Computed values

| formula | symmetry | case | theory | remark | result |
|---|---|---|---|---|---|
| alpha-quartz silica | P3₂21 | interstitial Zn atom | r2SCAN meta-GGA | - | Bader charge of the Zn atom in charge state +2 1.41 e; Bader charge of the Zn atom in charge state +1 0.82 e; Bader charge of the Zn atom in charge state 0 0.37 e; Bader charge of the Zn atom in charge state -2 0.27 e |
| Cl2 adsorbed on TiN(111), with a full layer of NH in the places of the next N | - | coverage 1.08 per nm², reacted: split into 2 × Cl (on Ti), 1 Cl-Cl bond opened | rev-vdW-DF2 | not checked against measurements; an idealized termination | reaction energy for chemisorption from the gas, with reaction at the surface (negative = exothermic) -2.82 eV |